CaCdB2O5 [P1] / r2SCAN / formation energy per atom: -2.54 eV per atom
GdMnC$_2$ [#38] / r2SCAN / formation energy per atom: -0.33 eV per atom
BaCu$_2$Se$_2$ [#139] / r2SCAN / formation energy per atom: -1.02 eV per atom
Na5NiS4 [I-42m] / r²SCAN+rVV10 / formation energy per atom: -0.82 eV per atom
VO$_2$Br [#8] / r²SCAN+rVV10 / formation energy per atom: -1.85 eV per atom
SrB$_2$O$_3$F$_2$ [#150] / HSE06 / formation energy per atom: -3.04 eV per atom
K$_2$CrF$_5$ [#123] / r²SCAN+U+rVV10 / formation energy per atom: -3.11 eV per atom
CaBeSiO4 [I-4] / HSE06 / formation energy per atom: -2.96 eV per atom
Cu6IrO8Cl [Fm-3m] / r2SCAN / formation energy per atom: -0.80 eV per atom
NaMn$_2$CuAs$_2$ [#129] / r2SCAN / formation energy per atom: -0.44 eV per atom
Mn$_3$Fe$_2$OsPt$_4$ [#123] / PBE / formation energy per atom: -0.29 eV per atom
RaLuCuSe$_3$ [#12] / r2SCAN / formation energy per atom: -1.60 eV per atom
Cs$_5$GdS$_4$ [#112] / PBE / formation energy per atom: -1.30 eV per atom
CsV$_2$HSe$_2$ [#123] / r²SCAN+rVV10 / formation energy per atom: -1.03 eV per atom
TlLuSe$_2$ [#194] / r²SCAN+rVV10 / formation energy per atom: -1.54 eV per atom
Ba$_2$SrPb$_2$O$_7$ [#9] / r2SCAN / formation energy per atom: -2.09 eV per atom
BaRh$_2$Ge$_2$ [#139] / PBE / formation energy per atom: -0.75 eV per atom
CsAgNd₂Te₄ [Cmcm] / PBE / formation energy per atom: -1.19 eV per atom
Be$_2$Ga$_2$Te$_4$Se [#5] / r2SCAN / formation energy per atom: -0.47 eV per atom
Cu$_5$In$_4$S$_9$ [#5] / PBE / formation energy per atom: -0.47 eV per atom
Li$_2$Mn$_2$BiAs [#129] / r²SCAN+rVV10 / formation energy per atom: -0.51 eV per atom
TmRhBi [#189] / r2SCAN / formation energy per atom: -0.82 eV per atom
HgZr2O4F2 [C2/m] / r²SCANh / formation energy per atom: -3.09 eV per atom
KInBi$_2$ [#44] / PBE / formation energy per atom: -0.20 eV per atom
Na$_5$InO$_4$ [#59] / PBE / formation energy per atom: -1.39 eV per atom
BaGeF$_6$ [#132] / r2SCAN / formation energy per atom: -3.32 eV per atom
Pb$_2$ZnWO$_6$ [#146] / r²SCANh / formation energy per atom: -1.76 eV per atom
TlC19F5 [P1], no spin / r²SCAN+rVV10 / formation energy per atom: -0.53 eV per atom
PdSi$_2$Se$_5$ [#6] / optB86b-vdW / formation energy per atom: -0.32 eV per atom
Sc2Th2Sn2O3 [I4/mmm] / r2SCAN / formation energy per atom: -2.40 eV per atom
CsNaSn$_2$Se$_5$ [#5] / r²SCAN+rVV10 / formation energy per atom: -0.81 eV per atom
RbDyZnTe3 [Cmcm] / r2SCAN / formation energy per atom: -1.30 eV per atom